First-principles data

HfTaC2 (hafnium tantalum carbide) (R-3m, no. 166) by r²SCAN -> misfit strain for the best symmetry-preserving match to 4H-SiC(0001) 4.1 %, minimum matching area on 4H-SiC(0001) within 2% lattice mismatch 107 Å², ε_misfit on 4H-SiC(0001) (best simple match with symmetry retained) 4.1 %, lattice mismatch strain on 4H-SiC(0001) (best simple match) 4.1 %
Y5Ti3N8 (R-3m) by r²SCAN -> misfit strain for the best symmetry-preserving match to 4H-SiC(0001) 5.9 %, minimum matching area on 4H-SiC(0001) within 2% lattice mismatch 246 Å², ε_misfit on 4H-SiC(0001) (best simple match with symmetry retained) 5.9 %, lattice mismatch strain on 4H-SiC(0001) (best simple match) 5.9 %
Hf3Rh2C2 (hafnium rhodium carbide) (P-3m1, no. 164) by r²SCAN -> misfit strain for the best symmetry-preserving match to 4H-SiC(0001) 4.1 %, minimum matching area on 4H-SiC(0001) within 2% lattice mismatch 107 Å², ε_misfit on 4H-SiC(0001) (best simple match with symmetry retained) 4.1 %, lattice mismatch strain on 4H-SiC(0001) (best simple match) 4.1 %